Computed values

* BiAuO2 in No. 15: G0W0 with spin-orbit coupling theoretical electronic band gap 2.8 eV
* Mg2TeO5 in No. 15: HSE06 theoretical electronic band gap 4.4 eV